Calculated properties

evGW0@r²SCAN gives rhombohedral MgCs4AsP (R3m) a calculated energy band gap of 1.49 eV. HSE06 hybrid DFT predicts that the (010) surface of monoclinic PdPtTe2Se2 (Pc) (19.6 Å film) has a calculated energy band gap of 0.00 eV. DFT (PBEsol) predicts that CoPdNi4 (P3m1) has a calculated energy band gap of 0.00 eV. HSE06 hybrid DFT gives the (100) surface of tetragonal Cu8Ge (I4/mmm) (15.3 Å film) a calculated energy band gap of 0.00 eV. HSE06 hybrid DFT predicts that the (11-20) surface of hexagonal PdSrSb (P6_3/mmc) (6.7 Å film) has a calculated energy band gap of 0.00 eV. HSE12s gives the (001) surface of tetragonal Cu8Co (I4/mmm) (7.1 Å film) a calculated energy band gap of 0.00 eV. r2SCAN meta-GGA predicts that the (110) surface of orthorhombic Sn4Co (Ccce) (10.9 Å film) (remark: doubtful) has a calculated energy band gap of 0.00 eV. MGGAC predicts that the (110) surface of USb (Pm-3m) (7.8 Å film) has a calculated energy band gap of 0.00 eV. Experiment gives bulk USb (NaCl type, Fm-3m) a band gap of 0 eV (metallic, no gap). HSE06 hybrid DFT predicts that the (10-10) surface of trigonal AlCo2Si2 (P-3m1) (13.5 Å film) has a calculated energy band gap of 0.00 eV. r²SCAN+SOC predicts that tetragonal Pt5V4Ti (P4/mmm) has a calculated energy band gap of 0.00 eV. HSE06 hybrid DFT predicts that the (010) surface of orthorhombic Sn2SrTe3 (Immm) (9.6 Å film) has a calculated energy band gap of 1.13 eV. HSE12 gives trigonal V2LiNaS4 (P-3m1) a calculated energy band gap of 0.94 eV. HISS predicts that the (110) surface of tetragonal InFeHf2 (P4/mmm) (10.7 Å film) has a calculated energy band gap of 0.00 eV. HSE12+SOC gives a (100) slab of HfScMg (about 8 Å thick) a calculated energy band gap of 0.00 eV. HSE06 hybrid DFT predicts that the (010) surface of orthorhombic Cd3S2Te (Fdd2) (19.2 Å film) has a calculated energy band gap of 1.96 eV. HISS predicts that the (10-10) surface of hexagonal Zn2CuY3Mg3 (P-62m) (6.4 Å film) has a calculated energy band gap of 0.00 eV. HSE12s gives a (001) slab of InZn3 (about 8 Å thick, with Al for the outermost In) a calculated energy band gap of 0.00 eV. sX-LDA gives the (10-10) surface of corundum-type indium sulfide (5.7 Å film) a calculated energy band gap of 2.52 eV. In the lab, bulk In2S3 (β, I41/amd) shows a band gap of 2.0 eV. HISS predicts that the (010) surface of orthorhombic Al5Ru6Ti (Cmmm) (12.7 Å film) has a calculated energy band gap of 0.00 eV. r2SCAN meta-GGA gives the (010) surface of TiW2NbO8 (Cmm2) (6.9 Å film) a calculated energy band gap of 0.00 eV. vdW-DF-cx gives the (10-10) surface of hexagonal Al3PAs2 (P6_3mc) (6.9 Å film) a calculated energy band gap of 1.60 eV. HSE06 hybrid DFT gives rhombohedral ordered CdS0.5Te0.5 (R3m) a calculated energy band gap of 0.89 eV. HSE06 hybrid DFT predicts that the (001) surface of tetragonal Tl2BeGeTe4 (I-42m) (6.5 Å film) has a calculated energy band gap of 0.75 eV. r2SCAN meta-GGA gives the (110) surface of tetragonal Sn2Ca2AsP (P4mm) (8.9 Å film) a calculated energy band gap of 0.00 eV.